DFT results

[HISS] ordered Ta0.5Nb0.5W in F-43m: density of states within about 0.4 eV of the Fermi level = 0.617 states/eV per atom
[MACE-MPA-0 (machine-learned potential)] TiV3Rh4 in I4/mmm: formation energy = -0.44 eV per atom